Task: estimate the PET-MAD-S 1.6 (machine-learned potential) result for hexagonal mercury telluride (HgTe) [P63/mmc, No. 194].
Answer: energy difference ΔE with respect to the P3221 phase 98.73 meV per atom